First-principles data

1. Sn2S2SeTe (space group P3m1), neutral selenium vacancy (V_Se), 24-atom supercell, referenced to the pure elements: PBE+D3(BJ) formation enthalpy 1.46 eV
2. ordered Ge0.375Si0.625 (space group Amm2), neutral germanium vacancy (V_Ge) (next to 1 Ge and 3 Si), Ge-rich environment, 32 atoms per supercell: PBEsol (remark: doubtful) formation enthalpy 3.09 eV
3. GaAl3B2N6 (space group Cm), neutral boron vacancy (V_B) (site 2 of 2), 36-atom supercell, referenced to the pure elements: r²SCAN (remark: doubtful: it includes the strain energy of another functional's geometry) formation enthalpy 7.04 eV
4. ordered Al0.5Ga0.5P (space group P3m1), neutral gallium vacancy (V_Ga) (site 2 of 2), 32-atom supercell, referenced to the pure elements: PBE+D3 (remark: doubtful: it includes the strain energy of another functional's geometry) formation enthalpy 4.33 eV
5. ordered Ge0.75Si0.25 (space group P3m1), neutral native germanium interstitial (Ge_i), Ge-rich environment, 36 atoms per supercell: MACE-MPA-0 (machine-learned potential) formation enthalpy 2.38 eV
6. LiLu4AlSe8 (space group F-43m), neutral selenium vacancy (V_Se) (next to 1 Al), 28-atom supercell, referenced to the pure elements: PBEsol+D3(BJ) (remark: doubtful: it includes the strain energy of another functional's geometry) formation enthalpy 3.94 eV
7. HfZrGe2O8 (space group I-4), neutral Ge vacancy (site 1 of 2), 24-atom cell, from the pure elements: revPBE (remark: doubtful: it includes the strain energy of another functional's geometry) formation enthalpy 10.20 eV
8. PbGe (space group F-43m), neutral lead vacancy (V_Pb), Pb-rich environment, 32 atoms per supercell: PET-MAD-S 1.6 (machine-learned potential) formation enthalpy 2.41 eV